With PET-OMAD-S+D3(BJ) (machine-learned potential), we obtain for AuCN (space group P6mm) (remark: doubtful: it relaxed to a cell whose proportions differ from the given one's by over 8%) an average volume per atom of 14.7 Å^3/atom. Calculations on BaOs₂O₆ (space group P-31m, No. 162) with SevenNet-l3i5 (machine-learned potential) yield a VRH shear modulus G of 28.86 GPa, a Hill-averaged Young's modulus of 77.58 GPa, an elastic stiffness constant C11 of 179.4 GPa, an elastic stiffness constant C12 of 115.4 GPa, an elastic stiffness constant C13 of 44.19 GPa and an elastic stiffness constant C33 of 81.61 GPa. Calculations on Sn₂Si₂CGe₃ (space group Amm2, No. 38) with r²SCAN (remark: without LO-TO splitting) yield a highest-frequency Γ mode without LO–TO splitting of 525 cm-1. With HSE06, we obtain for KPS₂ (space group P-3m1, No. 164) a calculated bandgap of 0.94 eV. With r2SCAN-L, we obtain for TaNiCuZn (space group F-43m) an average volume per atom of 13.4 Å^3/atom. Calculations on BaRhIrSi2 (space group I-4m2) with PET-OMat-S (machine-learned potential) yield a VRH shear modulus G of 47.59 GPa, a Hill-averaged Young's modulus of 115.8 GPa, an elastic stiffness constant C11 of 178.9 GPa, an elastic stiffness constant C12 of 68.48 GPa, an elastic stiffness constant C13 of 40.11 GPa and an elastic stiffness constant C33 of 61.15 GPa. Calculations on ordered Ni₂Ge₀.₅Si₀.₅ (space group P4/mmm, No. 123) with PBEsol (remark: without LO-TO splitting) yield a highest-frequency Γ mode without LO–TO splitting of 427 cm-1. With B3PW91, we obtain for Be2SeTe (space group I-42d) a calculated minimum direct band gap of 3.395 eV.